DFT results

LaBi2 [C2/m, no. 12] by isotropic Eliashberg theory in PBEsol, with spin-orbit coupling => T_c (iso. Eliashberg, w/ SOC) 0.1 K
anorpiment (As2S3) [P-1] by r2SCAN, of the electrons alone, at long wavelengths => birefringence magnitude 0.404, refr. index 2.470; vs experiment: As2S3 (amorphous): refractive index 2.4 (fiber glass); As2S3 (orpiment, P21/c): size of the birefringence 0.62 (at 589 nm)
Ra3SnO [Pm-3m], temperature: 300, bands: hse06, doping: 20 by r2SCAN's bands fitted to HSE06's (with spin-orbit coupling) => HSE06+SOC band gap of the bands used (negative for band overlap) 0.04 eV
Sr14Ge11N6 [Pmn21, no. 31] by r2SCAN+rVV10 => current spin polarization P (majority minus minority) 0.00 %, root-mean-square Fermi speed ⟨v_F²⟩^(1/2) 4.36 10⁵ m/s, smallest principal value of the plasma frequency tensor 0.24 eV, resistivity–MFP product 68.9 10⁻¹⁶ Ω m², ρλ along the best axis 23.8 10⁻¹⁶ Ω m², maximum plasma energy ħω_p 3.25 eV